Within r2SCAN on r2SCAN+rVV10 geometries, a slab model of the monoclinic ZrO2 (001) surface (P21/c, free-standing, 6 cation layers) (unpassivated slab, 2×1 in-plane supercell, 1 Si in place of Zr per 54 Å², dopants in the outermost cation plane) (remark: the same calculation in r2SCAN+rVV10 missed its lab check; the doped film is only metastable with the dopants in the middle) is found to have a silicon segregation energy ΔE_seg (zero at the film center, negative = more stable) of -1.931 eV per Si.